Formula  Space group  Theory  Result
Hf3Fe8Ga  Cm  DFT-r2SCAN  cell length a 8.516 Å; lattice constant b 4.917 Å; unit-cell parameter c 8.502 Å
In2GaSb3  C2/m  PET-OMAD-S (machine-learned potential)  lowest zone-center optical phonon frequency (negative if imaginary) 15.13 cm⁻¹